{"compound": "(1 0 0) orthorhombic DyFe2SiC surface", "space_group": "Cmcm, #63", "system": "DyFe2SiC-terminated, with DyFe2SiC beneath", "method": "DFT-r2SCAN", "Δz of surface Dy (positive away from the slab center) [Å]": -0.15, "Δz of surface Fe (positive away from the slab center) [Å]": -0.11, "Δz of surface Si (positive away from the slab center) [Å]": 0.06, "Δz of surface C (positive away from the slab center) [Å]": -0.02}
{"compound": "Ba2YbCu3O7", "space_group": "Pmmm", "system": "(011) surface, ending in half a plane of O over O and Cu", "method": "DFT-r2SCAN", "Δz of surface O (positive away from the slab center) [Å]": -0.12}